First-principles data

- clean, distorted cubic TaN(100) surface, surface Ta atom (bonded to 4 N, and to C of the adsorbate; 0.7 Å below the adsorbate-free surface's top heavy atom; one of 2 alike) beside reacted CF2 (split into C (on N and Ta) and 2 × F (on Ta)), surface coverage 0.65 nm⁻²: r²SCAN ΔSCF on r²SCAN+rVV10 geometries (remark: its lab check passed, but had no case like this; the thin slab distorts; the surface is metastable, as it has a lower form; the slab is probably too thin, so it may be 0.4 eV off; other products may be lower) Ta 4f7/2 BE shift from the substrate signal -0.39 eV, initial-state contribution to the Ta 4f7/2 core-level shift relative to the substrate peak -0.51 eV, final-state contribution to the Ta 4f7/2 core-level shift relative to the substrate peak 0.12 eV